Calculated properties

We ran PBEsol on a random distribution of Zr on the Rh sublattice of cubic Rh (space group Fm-3m, #225) (2.9 per 100 lattice sites) and found that its shortest distance from Zr to the nearest Zr is 2.94 Å, its shortest distance from Zr to the nearest Rh is 2.60 Å and its shortest distance from Rh to the nearest Rh is 2.59 Å.